With PBEsol on HSE06 geometries, we obtain for the vacancy–Ge complex (V_Al–Ge_Al) in wurtzite AlN (charge -1, spin 1/2, about Cs symmetry, nucleus: Al with 4 N at 1.89 to 1.91 Å, 2.79 Å from the atom with the most spin) a ²⁷Al quadrupolar coupling constant of 2.73 MHz and a Voronoi spin population of the atom of 0.001 electrons.